DFT results

r²SCAN+rVV10 gives P-3m1 platinum disulfide (0001)/I-42m Cu2CdSiTe4 (001) a work of separation of 0.410 J/m^2, a shortest interfacial contact distance of 2.22 Å and an interfacial dipole of 0.440 eV.
r²SCAN+rVV10 predicts that P2_1/c molybdenum dioxide (10-1)/Fm-3m lithium oxide (111), lattice match 2 (remark: this method failed a lab check: work of separation) has a work of separation of 0.529 J/m^2.
r²SCAN+rVV10 predicts that P6_3/mmc osmium (10-11)/F-43m gallium phosphide (110) (remark: this method failed a lab check: work of separation) has a work of separation of 3.98 J/m^2.
r²SCAN+rVV10 predicts that zinc (0001) on N-terminated ε-Fe2N-structured ditantalum nitride (−12−11) has a work of separation of 2.12 J/m^2, a contact angle θ of 0 deg and an interfacial distance of 1.44 Å.
r²SCAN+rVV10 gives Fm-3m sodium hydride (100)/I-4 CZTS (001) a work of separation of 0.799 J/m^2 and a shortest interfacial contact distance of 1.61 Å.
r²SCAN+rVV10 predicts that Pm-3m ZrRu (111)/Fm-3m copper (111) has a work of separation of 3.66 J/m^2, a shortest interfacial contact distance of 2.40 Å and a contact potential difference Φ(ZrRu) − Φ(Cu) of -0.849 eV.
r²SCAN+rVV10 predicts that P4/mmm TiAlN2(001) [rock salt (100)] on P2/c ScNbO4(110) (remark: this method failed a lab check: work of separation) has a work of separation of 1.93 J/m^2.
r²SCAN+rVV10 predicts that P63/mmc Cr2AlC(0001) on P63/mmc Ti3AlC2(0001) has a work of separation of 5.08 J/m^2, a shortest interfacial contact distance of 2.46 Å and a contact potential difference Φ(Cr2AlC) − Φ(Ti3AlC2) of 0.0454 eV.
r²SCAN+rVV10 predicts that P-6m2 TaN(10-10) on C2/c SrGa4O7(100) (remark: this method failed a lab check: work of separation) has a work of separation of 2.06 J/m^2.
r²SCAN+rVV10 predicts that Fm-3m Co2FeAl(110) on Im-3m W(110) has a work of separation of 5.36 J/m^2, a shortest interfacial contact distance of 2.51 Å and a contact potential difference Φ(Co2FeAl) − Φ(W) of -0.120 eV.
r²SCAN+rVV10 gives I4_1/amd thorium tetrachloride (001)/C2/m gallium oxide (100) a work of separation of 0.423 J/m^2, a shortest interfacial contact distance of 2.45 Å and an interfacial dipole of 0.454 eV.
r²SCAN+rVV10 predicts that P-62m CaAgP (0001)/Pnma strontium zinc oxide (001), lattice match 3 has a work of separation of 1.26 J/m^2, a shortest interfacial contact distance of 2.25 Å and an interfacial dipole of -0.209 eV.